First-principles data

Task: estimate the r²SCAN result for orthorhombic Sn4Ag4Ho3 (space group No. 71).
Answer: mean atomic volume 22.9 Å^3/atom

Task: estimate the r²SCAN result for hexagonal barium germanate (BaGeO3) (space group No. 189).
Answer: mean atomic volume 18.0 Å^3/atom